Simulation summary

| compound | symmetry | case | theory | remark | lowest stable charge [e] |
|---|---|---|---|---|---|
| ZrSiO4 | I41/amd | Mn on Si's site | r2SCAN with HSE06 band edges | this method missed its lab check | -2 |
| YAG (Y3Al5O12) | Ia-3d | Ir on Y's site | hybrid DFT (HSE06) | - | -2 |
| B1 PbS | - | interstitial Cl atom (Cl_i) | hybrid DFT (HSE06) | a lower state may be missing; this method missed its lab check | -1 |
| MgZnSe2 | P-4m2 | As on Se's site, an ordered alloy | hybrid DFT (HSE06) | a further charge may be stable; not checked against measurements | -1 |
| Pb2ZrTiO6 | R3m | Ga on Ti's site | DD-RSH-CAM | a further charge may be stable; this method missed its lab check | -1 |
| rhombohedral BaTiO3 | R3m | interstitial Ru | DD-RSH-CAM | a lower state may be missing; a further charge may be stable; this method missed its lab check | 0.00 |
| triclinic ordered GeSe0.75S0.25 | P-1 | Se-site Sn (Sn_Se), ordered alloy, Wyckoff position 2i, coordinated by 3 Ge at an average distance of 2.57 Å | r2SCAN+rVV10 with HSE06 band edges | a further charge may be stable; a lower state may be missing | -2 |
| triclinic ordered GeSe0.25S0.75 | P-1 | interstitial Pd atom (Pd_i), chemically ordered alloy | hybrid DFT (HSE06) | a lower state may be missing; a further charge may be stable; this method missed its lab check | 0.00 |
| α-GeSe | Pnma | Au on Ge's site | r2SCAN+rVV10 with HSE06 band edges | a charge may not be stable; a further charge may be stable; this method missed its lab check | -3 |
| tetragonal ordered In0.5Al0.5P | P-4m2 | P-site Sn (Sn_P) | DD-RSH-CAM | this method missed its lab check | -1 |
| zinc-blende GaP | F-43m | P-site F (F_P) | r2SCAN with HSE06 band edges | a further charge may be stable | -2 |
| ferroelectric NbLiO3 | R3c | Nb-site Ag (Ag_Nb) | hybrid DFT (HSE06) | - | -4 |